DFT-r2SCAN run on Zn5Se4S (I-4), temperature: 300 finished: lattice thermal conductivity κL in the c direction at 300 K from the phonon BTE with the r2SCAN functional = 15.32 W/(m K)